DFT results

We ran DFT-r2SCAN on monoclinic YNi2C2 [Pm] and found that its volume is 12 Å³/atom.
When monoclinic Cu4CrSe5 [P2/m] is calculated with r2SCAN+rVV10 (remark: the magnetic order is undecided), the magnetic moment is 0.3 μB/atom.
We ran DFT-PBEsol on an orthorhombic Tl2SnS2(001) slab [Fddd] and found that its work function is 3.7 eV.
When orthorhombic Ni2S3 [Pmn2_1] is calculated with r2SCAN+rVV10, the volume is 15 Å³/atom.
When tetragonal FeF3 [I-4] is calculated with r2SCAN+U, the density is 2.84 g/cm³ and the energy above competing phases is 279 meV/atom. As measured, FeF3 (R-3c) has a density of 3.52 g/cm³ (293 K).
When monoclinic VB2O4 [P2_1/c] is calculated with r2SCAN+U, the largest atomic moment is 2.24 μB, the magnetisation is 0.00 T and the lead of parallel spins over the best other order is -11 meV per magnetic atom.
We ran DFT-r2SCAN on Ti4In3B2 [Pm] and found that its volume is 16 Å³/atom.
When monoclinic Mn2Te2Se [C2/c] is calculated with r2SCAN+rVV10, the volume is 26 Å³/atom.